crystal & symmetry & method & mean density of states in a window of roughly ±0.4 eV centred on E$_F$ [states/eV per atom] \\
\hline
MoHfGe & No. 62 & r2SCAN+D3(BJ) & 0.411 \\